Simulation summary

GFN1-xTB (tight binding) run on Ga3AlAs3Sb [Pm] finished: volume per atom = 24.6 Å³/atom
PBEsol run on LuF3 [P-3c1, No. 165], under uniaxial strain of +1.2% in the [0001] direction finished: unit-cell parameter a = 6.536 angstrom, unit-cell parameter c = 6.837 angstrom, D_calc = 9.139 g/cc, mean NN distance = 2.219 angstrom, distance from lutetium to the closest atom in its first coordination shell = 2.184 angstrom, maximum distance from Lu to its first-shell neighbors = 2.384 angstrom [lab value: unstrained LuF3 (Pnma): density = 8.44 g/cm³]
PBEsol+D3 run on Hg2AsI [R3m, No. 160] finished: density of electronic states g(E) within roughly 0.2 eV on either side of the Fermi level = 0.090 states/eV per atom
PBE+D3(BJ) run on ordered MoS1.5Se0.5 [Pmn21, No. 31] finished: heat of formation = -0.93 eV per atom
PBEsol run on PbZrBa2O6 [P4/mmm, No. 123], under uniaxial strain of +1% in the [001] direction finished: volume per atom = 15.2 Å³/atom
PBE+D3(BJ) run on AuAgTe [Fddd, No. 70] finished: theoretical band gap = 0.00 eV
RPBE run on Au3In2Sb5 [R3m, No. 160] finished: heat of formation = 0.03 eV per atom
PBEsol run on RhTi [P4/nmm, No. 129] finished: D_calc = 8.357 g/cc, mean NN distance = 2.504 angstrom, unit-cell parameter a = 3.214 angstrom, unit-cell parameter c = 5.802 angstrom, mean distance between the rhodium site and the 9 closest atoms = 2.733 angstrom [lab value: RhTi (phase not stated): density = 8.31 g/cm³]